First-principles data

Q: What does vdW-DF-C09 give for Cu2HgPbS4 (I-42m)?
A: The formation energy is -0.32 eV per atom.

Q: What does RPA@r²SCAN give for ordered Na0.5Li1.5O (P-4m2) (remark: doubtful: it includes the strain energy of another functional's geometry)?
A: The formation energy is -1.79 eV per atom.

Q: What does TM give for ZrPtGe (F-43m)?
A: The formation energy is -0.97 eV per atom.

Task: estimate the RPA@r²SCAN result for InAsO2 (R-3m).
Answer: formation energy -1.20 eV per atom

Task: estimate the r²SCAN result for AlB3P3As (Pm).
Answer: formation energy -0.22 eV per atom

Task: estimate the vdW-DF result for WP2 (C2/m) (remark: doubtful: it includes the strain energy of another functional's geometry).
Answer: formation energy -0.21 eV per atom

Task: estimate the HSE result for V3Ru (Immm).
Answer: formation energy -0.43 eV per atom

Task: estimate the r²SCAN result for PtAg2Cu3 (P2/m).
Answer: formation energy 0.01 eV per atom

Q: What does GGA-PBEsol give for Zn4SSe2Te (Cmmm)?
A: The formation energy is -0.36 eV per atom.

Task: estimate the LDA result for NaLi2Se9 (Imm2).
Answer: formation energy -0.41 eV per atom

Task: estimate the GGA-PBEsol result for MgGe2 (R-3m).
Answer: formation energy -0.07 eV per atom

Task: estimate the MS-B86bl result for Ir6Cd3AlGa2 (Cmmm) (remark: doubtful: it includes the strain energy of another functional's geometry).
Answer: formation energy -0.17 eV per atom